DFT results

K2(IO3)(NO3) in No. 146
functional: r2SCAN meta-GGA
electronic permittivity by r2SCAN: 2.42